## substoichiometric antipolar Pbca HfO₂ missing 3.12% of its oxygen atoms, with the vacancies uncompensated, constrained to polar-phase (111) (ε_biaxial = 0%), own most stable orientation, Hf₃₂O₆₂ per cell
DFT-r2SCAN results
remark: not checked against measurements
energy relative to the polar Pca21 film: -15.9 meV per formula unit

## amorphous In-Zn oxide (In:Zn = 2:1), O atom (bonded to 1 In and 3 Zn; 3.06 Å from the defect) at an O vacancy holding two H (charge +2; as one H on metal and a hydroxyl; the missing O was bonded to 1 In and 2 Zn; nearest metals Zn at 1.7 Å, In at 2.1 Å, Zn at 2.5 Å, In at 3.4 Å and In at 3.5 Å)
DFT-r2SCAN results
remark: not checked against measurements; a learned potential made the glass; without the cell's charged background, about 0.2 eV higher per unit of positive charge; with the core hole its sign may differ
initial-state O 1s binding-energy shift (relative to its element's mean in the defect-free film): -0.14 eV
initial-state O 1s binding-energy shift (relative to the same atom without the defect): 0.20 eV

## 4H-SiC in P63mc, C on Si's site next to Mg on Si's site, in its lowest form at each charge
DFT-r2SCAN results
remark: not checked against measurements
lowest principal value of the elastic dipole (positive if it expands the crystal) (charge -1, Fermi level at the valence band top): -7.1 eV
middle principal value of the elastic dipole (positive if it expands the crystal) (charge -1, Fermi level at the valence band top): -2.2 eV
highest principal value of the elastic dipole (positive if it expands the crystal) (charge -1, Fermi level at the valence band top): -0.5 eV

## amorphous In-Ga-O with In:Ga = 2:1, O atom (bonded to 2 In and 1 Ga; 2.65 Å from the defect) at interstitial H (charge -1; as H on metal; nearest metals In at 2.0 Å, In at 2.0 Å, Ga at 3.0 Å, Ga at 3.2 Å and In at 3.5 Å)
DFT-r2SCAN results
remark: not checked against measurements; a learned potential made the glass; usually not the lowest form at this charge; includes a lasting rearrangement of the glass; without the cell's charged background, about 0.2 eV higher per unit of positive charge; with the core hole its sign may differ
initial-state O 1s binding-energy shift (relative to its element's mean in the defect-free film): -0.63 eV
initial-state O 1s binding-energy shift (relative to the same atom without the defect): -0.27 eV

## clean MgO(100) surface, one impact of a neutral 50 eV Ar atom, incidence angle 0°, b = 1.09 Å from the top O and b = 1.11 Å from the top Mg, T_slab = 0 K, depth below the uppermost host atom, negative above
r2SCAN molecular dynamics results
remark: the total energy wasn't well conserved; one trajectory, not a mean
kinetic energy of the slab (at 0.8 fs): 0.00 eV
kinetic energy of the slab (at 5 fs): 0.00 eV
kinetic energy of the slab (at 9.2 fs): 0.00 eV
kinetic energy of the slab (at 13.4 fs): 0.02 eV
kinetic energy of the slab (at 17.8 fs): 0.79 eV
kinetic energy of the slab (at 21.9 fs): 8.20 eV

## wurtzite GaN co-doped with Ca (16.7% of cation sites) and Zr (16.7% of cation sites), (0001) film, +2% biaxial strain, one Ga₃₂Ca₈Zr₈N₄₈ SQS
r2SCAN+rVV10 results
mean Bader charge of Ga: 1.62 e
mean Bader charge of Ca: 1.46 e
mean Bader charge of Zr: 2.28 e
mean Bader charge of N: -1.70 e

## hydroxylated α-Al₂O₃(0001) surface with 15.3 bridging OH groups per nm², band of the O-H stretch of hydrogen-bonded OH bonded to two Al (mixed with the O-H stretch of weakly hydrogen-bonded OH bonded to two Al; one mode per cell) at the reacting site after the step O-H* + SiH2Cl2 → O-SiH2Cl* + HCl, in-plane cell area of 1.4 nm²
DFT-PBEsol results
remark: such values missed their lab check in r2SCAN+rVV10; the product may have lower forms
harmonic wavenumber: 3621 cm-1

## HfO2 in Pca21, Si on Hf's site, charge -1, C1 symmetry, atom: the defect's Si, with 3 O as neighbours
DFT-r2SCAN results
single-atom (Einstein) wavenumber (stiffest axis, with all other atoms held): 540 cm-1
single-atom (Einstein) wavenumber (middle axis, with all other atoms held): 492 cm-1
single-atom (Einstein) wavenumber (softest axis, with all other atoms held): 422 cm-1

## clean Pt(111), ordered monolayer of the carboxylic acid C5H10O2 (R-COOH → RCOO* + ½ H2, R = butyl), 1-molecule cell, 5 molecules/nm²
BEEF-vdW on rev-vdW-DF2 geometries results
remark: this kind of calculation missed its lab check; such changes were mostly too negative
change in work function on coating: -2.03 eV

## elementary step CH₃CH₂I* → CH₂CH₂I* + H* on I-covered Rh(111) with 5.0 preadsorbed I atoms per nm², in-plane cell area 1.01 nm²
harmonic transition-state theory on RPBE//rev-vdW-DF2 results
remark: the reactant is unbound in this method, so this means little
log10 of the forward rate constant in s⁻¹ (200 °C): -4.3
log10 of the forward rate constant in s⁻¹ (300 °C): -1.4
log10 of the forward rate constant in s⁻¹ (400 °C): 0.6

## aqueous oxidation of the Si-Si bond of SiH2(NH2)-SiH3 (a cluster model of silicon-rich nitride) by H2O2, with 3 more explicit water molecules and 1 mol dm⁻³ etchant, oxidation in more than one step, not the most favourable route found
ωB97M-V/C-PCM//B3LYP-D4 results
remark: this method missed its lab check; rough, as a constrained structure stands in for a saddle; probably too high, as this functional overestimates saddles with a long O-O bond
Gibbs energy barrier at 25 °C (largest rise from the reactants or any minimum reached first): 82.6 kJ/mol

## hexagonal dipalladium silicide in No. 189, vacancy-mediated cobalt diffusion, at a Pd lattice site with a paired Pd vacancy, rich limits bounded by the pure elements or by spontaneously forming vacancies, no competing compounds included
DFT-r2SCAN results
remark: this method missed its lab check; a lower path may be missing; diffusion in real samples may be far faster
activation energy of diffusion with equilibrium vacancies (Pd-rich): 2.55 eV
activation energy of diffusion with equilibrium vacancies (Si-rich): 1.51 eV

## clean Ir(111), ordered monolayer of the carboxylic acid C12H24O2 (R-COOH → RCOO* + ½ H2, R = undecyl), 1-molecule cell, 3.93 molecules/nm²
r2SCAN+rVV10 on rev-vdW-DF2 geometries results
remark: this kind of calculation missed its lab check; such changes were mostly too negative
change in work function on coating: -1.89 eV

## hexagonal aluminium nitride in No. 186, (10-10) cleavage through a layer of substitutional C on N sites, hexagonal wurtzite, carbon sheet concentration 1.62 atoms per nm² or 1 for every 4 primitive 2D cells, uncharged cell, split between atomic planes spaced 1.79 Å, each surface exposing both Al and N
DFT-r2SCAN results
largest atomic magnetic moment (rigidly separated, far apart): 0.40 μB

## a-Al₂O₃/a-SiO₂ stack, O atom (bonded to 1 H at 0.96 Å, 1 Si at 1.71 Å and 1 Al at 1.83 Å; bonded to the added H; 0.4 Å into the amorphous Al2O3 from the interface) at an O vacancy with added 2 H (charge +2; 0.4 Å into the amorphous Al2O3 from the interface) in a stack
DFT-HSE06 results
remark: one small model of the interface; includes a wider rearrangement of the stack
intrinsic-atomic-orbital (IAO) charge of O (ground state): -0.76 e

## Pd solute at the Σ19 (116)/[1-10] symmetrical tilt grain boundary of bcc Mo, one segregated atom for every 0.61 nm² of boundary
RPBE results
remark: only its sign in r2SCAN was checked against measurements
Rice-Wang change in the work of separation per solute atom (negative if embrittling) (solute at its most stable site on either fracture surface): -0.85 eV